Computed values

## monolayer SnS on Mo(111)
r2SCAN+rVV10 results
remark: the sheet didn't stay whole
rigid work of separation: 3.60 J/m²
interfacial spacing: 1.44 Å
work function Φ of the contact: 4.09 eV
vacuum-level shift ΔE_vac upon sheet adsorption: -0.199 eV

## MoTe2 monolayer in contact with VTe2
r2SCAN+rVV10 results
rigid work of separation: 0.330 J/m²
interfacial spacing: 3.60 Å
work function Φ of the contact: 4.82 eV
vacuum-level shift ΔE_vac upon sheet adsorption: -0.137 eV

## monolayer HfSe2 on Ca2N
r2SCAN+rVV10 results
rigid work of separation: 1.75 J/m²
interfacial spacing: 2.51 Å
work function Φ of the contact: 3.57 eV
vacuum-level shift ΔE_vac upon sheet adsorption: 1.12 eV

## Sb2Te3 monolayer in contact with IrTe2
r2SCAN+rVV10 results
rigid work of separation: 0.344 J/m²
interfacial spacing: 3.29 Å
work function Φ of the contact: 5.01 eV
vacuum-level shift ΔE_vac upon sheet adsorption: -0.333 eV